Simulation summary

We ran optPBE-vdW on a tungsten dopant on a titanium site (W_Ti) in Sr₃Ti₂AlO₉ in P-3m1 (1-in-6 replacement) and found that its DOS within ~0.4 eV of EF is 0.265 states/eV per atom.
When the PdAu₄Al(010) surface in Amm2 (8.0 Å thick layer) is calculated with vdW-DF-cx (remark: doubtful: it includes the strain energy of another functional's geometry), the surface energy σ is 1.40 J m-2.
When MgAu₄CuAl₂ in R-3m is calculated with HSE06 (remark: doubtful: it includes the strain energy of another functional's geometry), the E_form is -0.39 eV atom⁻¹.
We ran SevenNet-0 (machine-learned potential) on the Hf₂CrSi₂(100) surface in P4/mbm (9.6 Å thick layer) and found that its surface energy σ is 2.49 J m-2.
We ran PBEsol on KNaCu₂S₂ in Imm2 (remark: doubtful: the gap is so narrow that the bands may be inverted) and found that its reciprocal of the direction-averaged inverse hole effective mass is 0.181 m_e.
When a neutral Ge vacancy (next to 1 Ge and 3 Si) in SnGe4Si9 in R3m (42-atom cell) is calculated with GFN1-xTB (tight binding), the DOS within ~0.4 eV of EF is 0.258 states/eV per atom.
We ran EAM (force field) on the Fe₃Pt₂Pd(001) surface in P2/m (13.0 Å thick layer) and found that its surface energy σ is 2.59 J m-2.
When an iridium dopant on a hafnium site (Ir_Hf) in hafnium trisulphide in P2₁/m (x_Ir = 12.5%) is calculated with r²SCAN+D3(BJ), the a is 5.015 Å, the cell length b is 3.625 Å, the unit-cell parameter c is 9.141 Å, the avg. dopant–NN distance (8 neighbors) is 2.683 Å and the atomic volume change ΔΩ/Ω0 is 1.319 %.
When a tin dopant on an aluminum site (Sn_Al) in SrAl₂Te₄ in Cccm (1-in-8 replacement) is calculated with BEEF-vdW (remark: doubtful: it includes the strain energy of another functional's geometry), the substitutional energy is 1.25 eV.
We ran HSE06 on the (110) surface of MgLa2Zn in Fm-3m (13.4 Å film) and found that its DOS within ~0.2 eV of EF is 0.748 states/eV per atom.
When a gallium dopant on an aluminum site (Ga_Al) (next to 3 Ag, 5 Al and 5 Cu) in AgCu₂Al₅ in Cm (1-in-15 replacement) is calculated with BEEF-vdW, the DOS within ~0.4 eV of EF is 0.288 states/eV per atom.
When a neutral O vacancy (next to 2 Ti) in Sr4TaTi3O12 in Im-3m (40-atom cell) is calculated with r2SCAN, the average outward displacement of the defect's nearest neighbors is 0.033 Å and the displacement d_max of the most displaced host atom is 0.058 Å.
When gamma-magnesium orthogermanate is calculated with PBEsol+D3(BJ), the theoretical band gap Eg is 3.27 eV. As measured, Mg2GeO4 (spinel, Fd-3m) has an optical gap of 5.1 eV (film, spectroscopic ellipsometry).
We ran r²SCAN+rVV10 on a gallium dopant on an aluminum site (Ga_Al) in YAlGe in I4/mmm (1-in-10 replacement) and found that its DOS within ~0.4 eV of EF is 0.394 states/eV per atom.
We ran r²SCAN+SOC on the ZrMoN₂(010) surface in Pnma (7.6 Å thick layer) (remark: doubtful: it includes the strain energy of another functional's geometry) and found that its surface energy σ is 2.40 J m-2.
We ran r²SCAN+rVV10 on a neutral chlorine interstitial (Clᵢ) in TlCdCrCl₆ in P312 (supercell of 27 atoms) and found that its net spin magnetisation per cell is 8 μB and its highest spin magnetic moment among all atomic sites is 2.768 μB.